We ran r²SCAN+D4 on HfNI (R-3m) and found that its enthalpy of formation is -1.6 eV per atom.